DFT results

- c-Si, (111) facet, 15.7 Å thick hydrogen-passivated film: HSE06@PBE theoretical minimum direct band gap 2.367 eV; vs measured: bulk Si (diamond, Fd-3m): smallest direct gap 3.4 eV (approximate)
- 15R-ZnS, (11-20) facet, 3.8 Å thick film: GGA-PBE surface energy 0.30 J m-2
- trigonal AgCuClBr (space group P3m1, #156): PET-MAD-S 1.6+D3(BJ) (machine-learned potential) volume per atom 23.8 A^3/atom
- hexagonal ordered Ta0.5Nb1.5VN3 (space group P-62m, #189), (10-10) facet, 13.0 Å thick film: MS2 electronic DOS in a window of about ±0.2 eV centered on the Fermi energy 0.432 states/eV per atom
- monoclinic Al4GeO8 (space group C2/m, #12), (001) facet, 22.8 Å thick film: r²SCAN ionization energy 6.87 eV
- rhombohedral BiSbBr6 (space group R3, #146), Si_Bi, 1/4 substitution: PBE+D3(BJ) largest on-site spin moment 0.251 μ_B
- tetragonal PbS2 (space group I4/mcm, #140), (100) facet, 6.1 Å thick film: GGA-PBEsol surface energy 0.41 J m-2
- ScCu2AlO4 (space group C2/m): MACE-MPA-0+D3(BJ) (machine-learned potential) lowest q = 0 optical phonon frequency ν_opt (minus sign if imaginary) 94.29 cm⁻¹
- orthorhombic In5N2P3 (space group Imm2, #44), (100) facet, 7.8 Å thick film: GGA-PBE ionization energy 5.22 eV
- monoclinic SnGe2STe2 (space group Cm, #8): GGA-PBE cell parameter a 7.671 Å, unit-cell edge length b 4.205 Å, lattice parameter c 10.30 Å, mass density 5.516 g cm⁻³, mean nearest-neighbor separation 2.720 Å, conventional unit cell angle β 92.55 degrees
- monoclinic Na6ZnSn2 (space group C2/m, #12), (010) facet, 8.2 Å thick film: r²SCAN surface energy 0.47 J m-2
- γ-CuBr (space group F-43m), (110) surface, 12.1 Å film: PBE+D3 CBM depth below vacuum 4.04 eV